Calculations on an ordered ZnS0.5Se0.5(010) slab (space group Pmc21, orthorhombic) (d_slab = 13.7 Å) with PBE yield a CBM depth below vacuum of 4.03 eV.
Calculations on the (100) surface of Pd2Ni3 (space group C2/m) (3.7 Å film) with PBE yield a WF of 4.85 eV.